DFT results

Task: estimate the PBE0-D3(BJ)/SMD//B3LYP-D4 result for the aqueous-phase reaction of Sc(OH)₂(NHScF(OH)(H₂O))(H₂O) with HCl to give Sc(OH)₂(NH₂)(H₂O) and ScFCl(OH)(H₂O) (in pure water, 1 M undissociated molecules, continuum solvation only) (remark: checked against only a few measurements).
Answer: ΔG of reaction (25 °C) -109.1 kJ mol⁻¹